Calculated properties

We ran SOGGA on Ga5P3As2 (space group I-4m2) and found that its energy of formation is -0.32 eV per atom.
We ran PBEsol on rhombohedral Ag5H4F (space group R-3m, #166) and found that its energy of formation is 0.00 eV per atom.
When TiRuAuSn (space group I-4m2) is calculated with HSE06 (remark: doubtful: it includes the strain energy of another functional's geometry), the energy of formation is -0.31 eV per atom.
We ran PBEsol on tetragonal Mg2PAt (space group I-42d, #122) and found that its energy of formation is -0.64 eV per atom.